Calculated properties

Crystal & System & Method & Remark & q_Bader of the reacting Ru atom at the transition state [e] & q_Bader of the reacting Hf atom at the transition state [e] & q_Bader of the reacting N atom at the transition state [e] \\
\hline
pristine Ru(0001) & reaction Hf(NMe2)4 → Hf(NMe2)3* + NMe2* (Hf(NMe2)4 = tetrakis(dimethylamido)hafnium) at a full inhibitor layer of diethyl sulfide (bound by Et2S → C2H5S* + C2H5*; 2.5 per nm²), 1.57 nm² cell & r2SCAN+rVV10 & an unconfirmed saddle; the inhibitors move aside, over an unknown barrier & 0.22 & 2.39 & -1.09 \\